{"compound": "tetragonal ZnO (zinc oxide)", "space_group": "P42/mnm", "system": "(100)-oriented surface, 8.3 Å film", "lab value": "ZnO (P63mc): electron affinity = 4.3 eV (quoted as conduction band energy)", "method": "r2SCAN meta-GGA", "conduction band minimum below the vacuum level [eV]": 4.1}
{"compound": "monoclinic In4TeSe2S", "space_group": "Cm", "system": "nanosheet, 1 layer", "method": "DFT (PBE)", "remark": "doubtful", "conduction band minimum below the vacuum level [eV]": 4.0}
{"compound": "In2Ga9GeAs12", "space_group": "P3m1", "system": "middle pair", "method": "r2SCAN meta-GGA", "E_int of the pair (< 0 for attraction) [eV]": 0.051}
{"compound": "K3TaNb2O9", "space_group": "Amm2", "method": "r2SCAN meta-GGA", "volume [Å^3/atom]": 13}
{"compound": "trigonal RuIr2Si6", "space_group": "P-3m1", "system": "neutral Ir-site vacancy (V_{Ir}), 36-atom cell, from the pure elements", "method": "PET-MAD-S 1.6 (machine-learned potential)", "remark": "doubtful: it relaxed to a cell whose proportions differ from the given one's by over 8%", "E_f [eV]": 2.1}
{"compound": "tetragonal Fe2As (diiron arsenide)", "space_group": "P4/nmm", "system": "(100)-oriented surface, 8.9 Å film", "method": "r2SCAN meta-GGA", "density of states within about 0.2 eV of the Fermi energy [states/eV per atom]": 0.804, "spin polarization ratio near the Fermi energy [%]": -28.52, "max. atomic spin moment m_s [μ_B]": 2.790}
{"compound": "rhombohedral SnP2S6", "space_group": "R3", "method": "PBE+D3(BJ)", "calculated direct band gap [eV]": 1.360}
{"compound": "hexagonal WS2 (tungsten disulfide)", "space_group": "P63/mmc", "system": "nanosheet, 1 layer", "method": "GLLB-SC", "harmonic mean of the directional hole effective masses [m_0]": 0.412}
{"compound": "orthorhombic Li8SiGeO8", "space_group": "Amm2", "method": "HSE06@PBE", "calculated energy band gap [eV]": 6.3}
{"compound": "cubic BAs", "space_group": "F-43m", "system": "(110) surface, 8.5 Å film", "method": "DFT (PBE)", "conduction band minimum below the vacuum level [eV]": 4.8}
{"compound": "(100)-oriented orthorhombic Ga4AlAs5 surface", "space_group": "Imm2", "system": "8.1 Å film", "method": "PET-OMAD-S (machine-learned potential)", "surface energy γ [J m-2]": 0.7}
{"compound": "trigonal Pb2SnI6", "space_group": "P3m1", "system": "Pb-site Al (Al_{Pb}) (site 2 of 2), 1 in 8", "method": "HSE06@PBE", "remark": "doubtful", "total spin moment per cell [μ_B]": 0.989, "max. atomic spin moment m_s [μ_B]": 0.244}